Crystal	Case	Theory	Remark	Result
a-In–Ga–Zn–O with cation ratio In:Ga:Zn = 1:3:6	O atom (bonded to 1 In and 2 Ga; 3.33 Å from the defect) at an O vacancy (charge +2; the missing O was bonded to 1 Ga and 2 Zn; nearest metals Zn at 2.3 Å, Zn at 2.4 Å, Ga at 2.5 Å, Zn at 2.9 Å and Ga at 3.0 Å)	DFT-r2SCAN	such values missed their lab check; a learned potential made the glass	¹⁷O quadrupole coupling constant (C_Q) 5.04 MHz; EFG asymmetry parameter η 0.32
amorphous InGaO_x (In/Ga = 1/5)	O atom (bonded to 1 In and 2 Ga at 1.85 to 2.11 Å), undefected host, quenched structure no. 5	DFT-r2SCAN	such values missed their lab check; a learned potential made the glass	¹⁷O quadrupole coupling constant (C_Q) 4.87 MHz; EFG asymmetry parameter η 0.43
amorphous In-Ga-Zn oxide (In:Ga:Zn = 2:1:1)	O atom (bonded to 2 In and 1 Zn; 3.37 Å from the defect) at an O vacancy holding one H (charge -1; as H on metal; the missing O was bonded to 2 In and 1 Ga; nearest metals In at 2.0 Å, In at 2.1 Å, Ga at 2.1 Å, Zn at 2.7 Å and Zn at 3.2 Å)	HSE06 on r2SCAN geometries	such values missed their lab check; a learned potential made the glass; it may ionize in a larger cell; metals trap two of the electrons, and in HSE06 such forms are almost never as stable as charge +1	¹⁷O quadrupole coupling constant (C_Q) -5.22 MHz
a-In–Ga–Zn–O with cation ratio In:Ga:Zn = 2:1:3	O atom (bonded to 2 In and 2 Zn at 1.97 to 2.28 Å), undefected host, quenched structure no. 5	DFT-r2SCAN	such values missed their lab check; a learned potential made the glass	¹⁷O quadrupole coupling constant (C_Q) -3.38 MHz; EFG asymmetry parameter η 0.83